DFT results

| formula | case | theory | remark | C_Q (e²qQ/h) of ¹¹⁵In [MHz] | η (EFG) |
|---|---|---|---|---|---|
| amorphous form of InGaZnO4 | In atom (bonded to 6 O at 2.10 to 2.43 Å) (the higher in coupling of 2 such), quenched structure 6, no defects | r2SCAN | such values missed their lab check, which had only other elements; a learned potential made the glass | 175 | 0.67 |